DFT results

crystal	symmetry	case	method	strain energy E_s [meV per atom]	mean biaxial stress (tension positive) [GPa]
Ga2In2Se3Te	#8	+2% biaxial strain in (100), no Poisson relaxation	r2SCAN+D3(BJ)	7.049	1.891